First-principles data

Compound & Symmetry & System & Theory & Remark & Result & measured \\
\hline
trigonal ordered Na$_{0.5}$Li$_{0.5}$Se$_{0.75}$S$_{0.25}$ & P3m1 & - & DFT (PBE) & - & mean electron effective mass 0.27 m_e & - \\
tetragonal NiTiSi$_{4}$ & P4/mmm & Pt-on-Ni substitution (PtNi), 1-in-4 replacement & r2SCAN meta-GGA & - & substitution energy -0.1 eV & - \\
TiTaAl2 & Pmmm & Mo substituting for Ta, 1 in 8 & r2SCAN meta-GGA & doubtful: it includes the strain energy of another functional's geometry & substitution energy 0.2 eV & - \\
orthorhombic In$_{3}$PAsSb & Imm2 & (010) face, 8.7 Å thick film & PET-MAD-S 1.6 (machine-learned potential) & - & surface energy 0.5 J/m2 & - \\
monoclinic Ti$_{5}$C$_{2}$N$_{3}$ & C2/m & (100) face, 17.5 Å thick film & DFT (PBE) & - & surface energy 3.8 J/m2 & - \\
2H-GaP & - & (11$\bar{2}$0) face, 3.8 Å thick film & PBE+D3(BJ) & - & ionization energy 5.8 eV & GaP (F-43m): ionisation energy = 6 eV (approximate) \\
white tin (Sn) & - & (100) face, 14.8 Å thick film & DFT (PBE) & - & mean distance to the nearest neighbour 3.022 Å; distance between the film's outermost nuclei 11.84 Å; shortest distance between two atoms 3.020 Å & - \\
rhombohedral ordered Cd$_{0.5}$Zn$_{0.5}$Se & R3m & - & DFT (PBEsol) & - & lattice constant a 4.127 Å; lattice constant c 20.41 Å; density 5.555 g/cm³; mean distance to the nearest neighbour 2.488 Å; shortest distance between two atoms 2.433 Å & - \\